When GeSc<sub>2</sub>Te in #166 is calculated with DFT-HSE06, the DOS near E<sub>F</sub> (about ±0.4 eV) is 0.117 states/eV per atom.